{"formula": "W(110) (bare) against a-Si3N4 terminated by NH2 at 4.3 per nm² and NH at 4.3 per nm²", "case": "initial uptake of bis(ethylbenzene)molybdenum after the inhibitor acetylacetone (enol) (100 Pa; a layer with a one-molecule gap in each cell wherever it stays), precursor supplied at 10 Pa", "xc": "transition-state theory on r2SCAN+rVV10 (no better than guessing on published processes)", "remark": "this method missed its lab check on sticking probabilities; first steps on ideal surfaces, not a film's selectivity; one patch of a glass that a learned potential made; the slab has a lower form; this approach missed its lab check on selectivity; uptake on Si3N4 is rough", "log10 of the uptake rate on W(110) over that on Si3N4 (150 °C)": 18.2, "log10 of the uptake rate on W(110) over that on Si3N4 (250 °C)": 16.1, "log10 of the uptake rate on W(110) over that on Si3N4 (350 °C)": 14.6}